With r²SCAN, we obtain for tetragonal PrFe₂Ge₂ in No. 139 an EFG tensor eigenvalue Vzz for Fe of -0.68 ×10²¹ V/m², an EFG asymmetry parameter η at the Fe site of 0.00, an EFG tensor eigenvalue Vzz for Ge of 8.39 ×10²¹ V/m², an EFG asymmetry parameter η at the Ge site of 0.00, an abs(CQ) for Ge of 39.8 MHz and a highest NQR transition frequency for Ge of 6.63 MHz.
With r²SCAN, we obtain for trigonal AlSiO₃ in No. 162 an EFG tensor eigenvalue Vzz for Al of 0.21 ×10²¹ V/m², an EFG asymmetry parameter η at the Al site of 0.00, an abs(CQ) for Al of 0.754 MHz, a highest NQR transition frequency for Al of 0.226 MHz, an EFG tensor eigenvalue Vzz for Si of -4.04 ×10²¹ V/m² and an EFG asymmetry parameter η at the Si site of 0.00.
Calculations on tetragonal Cs₂PtI₂Br₄ in No. 139 with r2SCAN+rVV10 yield an EFG tensor eigenvalue Vzz for Cs of 1.10 ×10²¹ V/m², an EFG asymmetry parameter η at the Cs site of 0.00, an abs(CQ) for Cs of 0.092 MHz, a highest NQR transition frequency for Cs of 0.020 MHz, an EFG tensor eigenvalue Vzz for I of 83.5 ×10²¹ V/m² and an EFG asymmetry parameter η at the I site of 0.00.
Calculations on orthorhombic SrCaAg₃ in No. 63 with r²SCAN yield an EFG tensor eigenvalue Vzz for Sr of 0.78 ×10²¹ V/m², an EFG asymmetry parameter η at the Sr site of 0.69, an abs(CQ) for Sr of 5.74 MHz, a highest NQR transition frequency for Sr of 0.919 MHz, an EFG tensor eigenvalue Vzz for Ca of 0.39 ×10²¹ V/m² and an EFG asymmetry parameter η at the Ca site of 0.88.
With r2SCAN+rVV10, we obtain for triclinic C₈H₈BiCl₃N₄ in No. 2 an EFG tensor eigenvalue Vzz for Bi of 19.9 ×10²¹ V/m², an EFG asymmetry parameter η at the Bi site of 0.35, an abs(CQ) for Bi of 203 MHz and a highest NQR transition frequency for Bi of 33.4 MHz.
Calculations on Y8SiSe3S3 in R-3m with r²SCAN yield an EFG tensor eigenvalue Vzz for Si of -0.04 ×10²¹ V/m², an EFG tensor eigenvalue Vzz for Se of -3.66 ×10²¹ V/m², an EFG asymmetry parameter η at the Se site of 0.49, an EFG tensor eigenvalue Vzz for S of -1.17 ×10²¹ V/m², an EFG asymmetry parameter η at the S site of 0.56 and an abs(CQ) for S of 1.96 MHz.
With r²SCAN, we obtain for monoclinic SrEu(CN₂)I₂ in No. 8 an EFG tensor eigenvalue Vzz for Sr of 3.09 ×10²¹ V/m², an EFG asymmetry parameter η at the Sr site of 0.90, an abs(CQ) for Sr of 22.8 MHz, a highest NQR transition frequency for Sr of 3.53 MHz, an EFG tensor eigenvalue Vzz for Eu of 7.84 ×10²¹ V/m² and an EFG asymmetry parameter η at the Eu site of 0.72.
With r2SCAN+U, we obtain for tetragonal CoFeRhO₄ in No. 91 an EFG tensor eigenvalue Vzz for Co of 1.01 ×10²¹ V/m², an EFG asymmetry parameter η at the Co site of 0.69, an abs(CQ) for Co of 10.3 MHz, a highest NQR transition frequency for Co of 2.08 MHz, an EFG tensor eigenvalue Vzz for Fe of 0.34 ×10²¹ V/m² and an EFG asymmetry parameter η at the Fe site of 0.99.
Calculations on orthorhombic YHfCo₂Zn in No. 44 with r²SCAN yield an EFG tensor eigenvalue Vzz for Y of 1.72 ×10²¹ V/m², an EFG asymmetry parameter η at the Y site of 0.57, an EFG tensor eigenvalue Vzz for Hf of -11.5 ×10²¹ V/m², an EFG asymmetry parameter η at the Hf site of 0.91, an abs(CQ) for Hf of 934 MHz and a highest NQR transition frequency for Hf of 182 MHz.
With r2SCAN+rVV10, we obtain for rhombohedral MgMnSe₂ in No. 160 an EFG tensor eigenvalue Vzz for Mg of 0.124 ×10²¹ V/m², an EFG asymmetry parameter η at the Mg site of 0.30, an abs(CQ) for Mg of 0.599 MHz, a highest NQR transition frequency for Mg of 0.177 MHz, an EFG tensor eigenvalue Vzz for Mn of -0.28 ×10²¹ V/m² and an EFG asymmetry parameter η at the Mn site of 0.40.
With r²SCAN, we obtain for orthorhombic Hf₅Fe₆Al in No. 71 an EFG tensor eigenvalue Vzz for Al of -0.18 ×10²¹ V/m², an EFG asymmetry parameter η at the Al site of 0.79, an abs(CQ) for Al of 0.637 MHz and a highest NQR transition frequency for Al of 0.174 MHz.
With r²SCAN, we obtain for tetragonal ZrTi₃Ru₂ in No. 123 an EFG tensor eigenvalue Vzz for Zr of -1.48 ×10²¹ V/m², an EFG asymmetry parameter η at the Zr site of 0.00, an abs(CQ) for Zr of 6.30 MHz and a highest NQR transition frequency for Zr of 1.89 MHz.
Calculations on NaLiFeI5 in C2/c with r2SCAN+U+rVV10 yield an EFG tensor eigenvalue Vzz for Na of -0.93 ×10²¹ V/m², an EFG asymmetry parameter η at the Na site of 0.63, an abs(CQ) for Na of 2.34 MHz, a highest NQR transition frequency for Na of 1.24 MHz, an EFG tensor eigenvalue Vzz for Li of -0.168 ×10²¹ V/m² and an EFG asymmetry parameter η at the Li site of 0.19.
With r²SCAN, we obtain for tetragonal Mg₅PdCu₄ in No. 123 an EFG tensor eigenvalue Vzz for Pd of 1.61 ×10²¹ V/m², an EFG asymmetry parameter η at the Pd site of 0.00, an abs(CQ) for Pd of 25.7 MHz and a highest NQR transition frequency for Pd of 7.72 MHz.
Calculations on monoclinic Cu₂O(SeO₄) in No. 12 with r2SCAN+U yield an EFG tensor eigenvalue Vzz for Se of 2.89 ×10²¹ V/m² and an EFG asymmetry parameter η at the Se site of 1.
Calculations on CsMg3ZnAs3 in Pmm2 with r2SCAN+rVV10 yield an EFG tensor eigenvalue Vzz for Cs of -1.79 ×10²¹ V/m², an EFG asymmetry parameter η at the Cs site of 0.58, an abs(CQ) for Cs of 0.148 MHz, a highest NQR transition frequency for Cs of 0.031 MHz, an EFG tensor eigenvalue Vzz for Zn of -7.57 ×10²¹ V/m² and an EFG asymmetry parameter η at the Zn site of 0.22.
With r²SCAN, we obtain for orthorhombic YNiPb in No. 62 an EFG tensor eigenvalue Vzz for Y of -1.35 ×10²¹ V/m², an EFG asymmetry parameter η at the Y site of 0.59, an EFG tensor eigenvalue Vzz for Ni of 2.24 ×10²¹ V/m², an EFG asymmetry parameter η at the Ni site of 0.72, an abs(CQ) for Ni of 8.76 MHz and a highest NQR transition frequency for Ni of 4.74 MHz.
Calculations on cubic Ca₄Mg₄Fe₃H₂₂ in No. 215 with r²SCAN yield an EFG tensor eigenvalue Vzz for Ca of 0.46 ×10²¹ V/m², an EFG asymmetry parameter η at the Ca site of 0.00, an abs(CQ) for Ca of 0.457 MHz, a highest NQR transition frequency for Ca of 0.098 MHz, an EFG tensor eigenvalue Vzz for Mg of -0.93 ×10²¹ V/m² and an EFG asymmetry parameter η at the Mg site of 0.00.
Calculations on Zr3MnRu2 in P4/mmm with r²SCAN yield an EFG tensor eigenvalue Vzz for Mn of 0.65 ×10²¹ V/m², an EFG asymmetry parameter η at the Mn site of 0.00, an abs(CQ) for Mn of 5.19 MHz, a highest NQR transition frequency for Mn of 1.56 MHz, an EFG tensor eigenvalue Vzz for Ru of 0.56 ×10²¹ V/m² and an EFG asymmetry parameter η at the Ru site of 0.00.
With r²SCAN, we obtain for TiNb2Ir3 in Cmmm an EFG tensor eigenvalue Vzz for Ti of 0.47 ×10²¹ V/m², an EFG asymmetry parameter η at the Ti site of 0.58, an abs(CQ) for Ti of 2.83 MHz and a highest NQR transition frequency for Ti of 0.585 MHz.
Calculations on ZrIn in I41/amd with r²SCAN yield an EFG tensor eigenvalue Vzz for Zr of -5.75 ×10²¹ V/m², an EFG asymmetry parameter η at the Zr site of 0.00, an abs(CQ) for Zr of 24.5 MHz, a highest NQR transition frequency for Zr of 7.34 MHz, an EFG tensor eigenvalue Vzz for In of 13.6 ×10²¹ V/m² and an EFG asymmetry parameter η at the In site of 0.00.
Calculations on orthorhombic Li₂S·5H₂O in No. 63 with r2SCAN+rVV10 yield an EFG tensor eigenvalue Vzz for S of -1.14 ×10²¹ V/m², an EFG asymmetry parameter η at the S site of 0.26, an abs(CQ) for S of 1.91 MHz and a highest NQR transition frequency for S of 0.965 MHz.
With r²SCAN, we obtain for monoclinic BiZnF₅ in No. 15 an EFG tensor eigenvalue Vzz for Bi of 18.2 ×10²¹ V/m², an EFG asymmetry parameter η at the Bi site of 0.49, an abs(CQ) for Bi of 186 MHz, a highest NQR transition frequency for Bi of 30.4 MHz, an EFG tensor eigenvalue Vzz for Zn of -7.07 ×10²¹ V/m² and an EFG asymmetry parameter η at the Zn site of 0.20.
With r2SCAN+rVV10, we obtain for monoclinic Y₂GeCl₈ in No. 12 an EFG tensor eigenvalue Vzz for Y of -4.67 ×10²¹ V/m², an EFG asymmetry parameter η at the Y site of 0.43, an EFG tensor eigenvalue Vzz for Ge of 3.92 ×10²¹ V/m², an EFG asymmetry parameter η at the Ge site of 0.22, an abs(CQ) for Ge of 18.6 MHz and a highest NQR transition frequency for Ge of 3.09 MHz.